DFT (r2SCAN) predicts that Cl substituting for Ni at the coincidence interface of NiAl(110) with Ta-terminated WC-type TaN(0001) (most stable site, one solute atom per 1.51 nm², matched at 13:20 surface cells, rotated by 16.1°, TaN strained by 1.5% and -0.6%) (remark: an idealized interface, with no sites tried inside the TaN) has a shortest Cl-Ta distance from the solute of 2.35 Å, a shortest Cl-Al distance from the solute of 2.72 Å, a shortest Cl-Ni distance from the solute of 2.81 Å, a shortest Cl-N distance from the solute of 3.04 Å and a Voronoi volume of the Cl solute of 14.9 Å³.
rev-vdW-DF2 gives the reaction Cu(acac)2* → Cu(acac)* + acac* on Al-terminated θ-CuAl2(001) precovered with 21.9 Cu per nm² (1.83 nm² cell, acac: acetylacetonate) (remark: this method missed its lab check on clean surfaces' barriers; the barrier may be far too high, as the path may not begin at the reactant's lowest pose; the surface itself rearranges; counts from the reactant's rearranged layer; the layer is metastable; the clean surface's value is doubtful; it binds differently on the clean surface) an energy of the transition state less that on the clean surface, both relative to the gas of 1.11 eV.
RPBE//r²SCAN+rVV10 gives the reaction LaCp3 → C15H14La* + H* (by C-H scission; LaCp3 = tris(cyclopentadienyl)lanthanum) on bare W(110) (1.13 nm² cell) (remark: r2SCAN+rVV10 missed its lab check on barriers; crowded by its periodic images) a transition-state energy (relative to the separated reactants) of -0.31 eV.
LAK on r²SCAN geometries gives a Ga atom (bonded to 4 O; to 5 O without the defect; 3.84 Å from the defect) at an O vacancy (charge +2; the missing O was bonded to 3 Ga; nearest metals Ga at 2.2 Å, Ga at 2.3 Å, Ga at 2.7 Å, Ga at 3.3 Å and Ga at 3.8 Å) in amorphous Ga2O3 (a-Ga2O3) (remark: such values missed their lab check; a learned potential made the glass; the sign means little, as η is near 1) a quadrupole coupling C_Q of ⁷¹Ga of 14.8 MHz.
PBE0-D3(BJ)//ωB97X-D3(BJ) gives the gas-phase dissociative electron attachment e⁻ + SnClI2 → SnI2⁻ + Cl (remark: not checked against measurements) a thermochemical threshold energy at 0 K of 0.26 eV.
transition-state theory on PBE0-D3(BJ) on r²SCAN+rVV10 geometries gives one CO2 molecule in hydrogenated amorphous silicon carbonitride (SiCN:H) with 39% H (modelled as Si36N22C28H54) (remark: not checked against measurements; the glass is a bond-switching model; for the intact gas, which may also react with the glass; uncertain by an order of magnitude or more; a real film may be far more permeable; in some cells the top is approximate, as no saddle converged) a log10 of the permeability in mol/(m s Pa) (dilute gas, 200 °C, median over 5 cells) of -18.2 and a log10 of the permeability in mol/(m s Pa) (dilute gas, 400 °C, median over 5 cells) of -17.2.
LC-ωPBE-D3(BJ)/SMD//B3LYP-D4 with no outer waters predicts that the aqueous conversion of [Si(C3H2O4)(C3H3O4)(OH)(H2O)2] (octahedral, singlet, ligand bound by 3 carboxyl O, protonated at carboxyl O) to [Si(C3H3O4)2(OH)2] (tetrahedral, singlet, ligand bound by 2 carboxyl O, protonated at carboxyl O ×2) (balanced by liquid water; ligand, in any protonation state: malonate) (remark: not checked against measurements) has a standard Gibbs energy change at 25 °C of -14.8 kJ/mol.
LAK on r²SCAN geometries predicts that an O atom (bonded to 1 Ga and 2 Zn; 2.95 Å from the defect) at interstitial H (charge -1; as a hydroxyl; nearest metals Zn at 2.4 Å, Zn at 2.4 Å, Zn at 2.5 Å, Ga at 2.8 Å and In at 3.0 Å) in amorphous In-Ga-Zn oxide (In:Ga:Zn = 1:1:2) (remark: such values missed their lab check; a learned potential made the glass; it may ionize in a larger cell; metals trap two of the electrons, and in HSE06 such forms are almost never as stable as charge +1) has a quadrupole coupling C_Q of ¹⁷O of 5.80 MHz.